DFT results

formula, symmetry, method, volume per atom [Å³ per atom]
orthorhombic Pb2HfSnO6, "Amm2, no. 38", PBE, 14